Computed values

| Crystal | Case | Functional | Remark | Result |
|---|---|---|---|---|
| amorphous SiO2 with 4.1 OH per nm² | etch step (*O)2SiF(OH) + HF(g) → (*O)SiF2(OH) + *OH (HF breaking the Si-O back bond), at a site where one Si atom starts bonded to F at 1.59, O at 1.59, O at 1.61, O at 1.63 Å, 1.45 nm² cell | r²SCAN+rVV10 | this method missed its lab check on barriers; a higher saddle may lie on the way; one patch of a glass that a learned potential made; one site of one small amorphous model; the reference surface relaxed to a lower form; the surface is metastable, as it has a lower form | forward activation barrier starting from the adsorbed reactant 1.10 eV; relative energy of the transition state, with the separated reactants as zero 0.31 eV; reverse activation barrier, E$_{a}$,rev 0.73 eV |
| amorphous InGaZnO4 of low density (4.75 g/cm³) | O atom (neighbours In at 2.09 Å (which has 4 O), In at 2.10 Å (5 O), In at 2.14 Å (5 O); 2.46 Å from the defect) at an O vacancy holding one H (charge +1; as H on metal; the missing O was bonded to 3 In; nearest metals In at 1.9 Å, In at 2.1 Å, In at 2.1 Å, Zn at 3.2 Å and Zn at 3.4 Å) | DFT (r2SCAN) | such values missed their lab check; a learned potential made the glass | ¹⁷O quadrupolar coupling constant C_Q 4.45 MHz; quadrupole asymmetry parameter η 0.38 |